crystal & case & theory & clamped-ion piezoelectric constant e33 [C/m²] & internal-strain contribution to the piezoelectric constant e33 [C/m²] & clamped-ion C33 [GPa] \\
\hline
HfO2:Lu (Pca2₁, 6.25% cation-site substitution, 1.56% of O sites vacant for charge balance) & single-domain (111) epitaxial film at +2% in-plane biaxial strain, single Hf30Lu2O63 SQS, 1 ∥ long axis, 3 ∥ polarization defined relative to the fluorite phase & r²SCAN+rVV10 & 0.56 & -1.83 & 428 \\
(Mg, Sn)-codoped w-GaN with Mg on 16.7% and Sn on 16.7% of cation sites & cell and ions relaxed to zero stress, one Ga32Mg8Sn8N48 SQS cell, single ferroelectric domain & r²SCAN+rVV10 & -0.70 & 1.80 & 406 \\